With r2SCAN meta-GGA, we obtain for Sn2HfSiO8 (Cmm2) a calculated direct band gap of 2.679 eV.